DFT (PBEsol) gives Rb2TiF5 [P4/mmm] a mean density of states in a window of roughly ±0.4 eV centred on EF of 0.343 states/eV per atom, a spin polarization around the Fermi energy of 98.42 % and a maximum site-projected spin moment of 0.743 μB.

HISS+SOC predicts that the (001) facet of Ba7Sb4O [C2/m, #12] (slab thickness = 9.7 Å) has a calculated Eg (direct) of 1.750 eV.

HSE06 hybrid DFT predicts that the (010) surface of TaPd6Cu5 [Cmmm] (11.8 Å film) has a calculated band gap Eg of 0.00 eV.

HSE06+D3(BJ) gives a nanosheet of IrPt2S6 [C2/m, #12] (1-layer) a WF of 6.57 eV.

r2SCAN meta-GGA predicts that a Mn substitutional on Sn in stannite Cu2HgSnTe4 (1 of 4 replaced) (remark: doubtful: the moment doesn't fit the electron count, so bands are partly filled on this k-mesh) has a net magnetic moment of the simulation cell (spin only) of 3.807 μB and a maximum site-projected spin moment of 4.306 μB.

DFT (PBEsol) gives a C substitutional on B in HfRuCo2B [P2/m, #10] (1 of 6 replaced) a unit-cell edge length a of 3.841 Å, a lattice constant b of 3.841 Å, a unit-cell parameter c of 4.037 Å, a mean distance between the dopant and its 6 nearest neighbours of 1.914 Å and a relative change in volume per atom of -0.441 %.

HSE06 hybrid DFT gives the (11-20) surface of ZnInAsSe [R3m] (8.3 Å film) a calculated Eg (direct) of 2.018 eV.

r2SCAN+SOC predicts that the (100) facet of GeSiCSn [Pmm2, #25] (slab thickness = 9.0 Å) has a mean density of states in a window of roughly ±0.2 eV centred on EF of 0.164 states/eV per atom.

DFT-LDA gives a Ti substitutional on vanadium (5-fold site) in V4N3 [I4/mmm, #139] (1 of 20 replaced) a mean density of states in a window of roughly ±0.4 eV centred on EF of 0.642 states/eV per atom.

DFT-LDA gives a nanosheet of ordered Zr0.6Ti0.4S2 [C2/m, #12] (2 ML) an electron affinity (EA) of 5.90 eV.

DFT (PBEsol) gives a nanosheet of In2Al2S3Se (remark: doubtful) a directionally averaged hole effective mass (harmonic mean) of 3.093 m_0.

r2SCAN meta-GGA gives Cd substituting for Bi in Ca5Bi3 [P63/mcm] (1 in 12) a unit-cell edge length a of 9.228 Å, a unit-cell parameter c of 7.055 Å, a mean distance between the dopant and its 11 nearest neighbours of 3.497 Å and a relative change in volume per atom of 0.105 %.